Calculated properties

We ran r2SCAN on La2Rh3GaSi4 [P-4m2] and found that its unit-cell parameter a is 4.219 Å and its c lattice constant is 10.06 Å.

When Sr3CaAg8Al8 [I4mm] is calculated with r2SCAN (remark: doubtful: the k-mesh, or the interpolation on it, may be too coarse), the unit-cell parameter a is 6.279 Å and the c lattice constant is 21.97 Å.